Simulation summary

Within PBEsol, monoclinic GdNaRb₂Cl₆ [P2₁/c, #14] is found to have a Hubbard-I f-to-conduction-band excitation energy of 9.9 eV.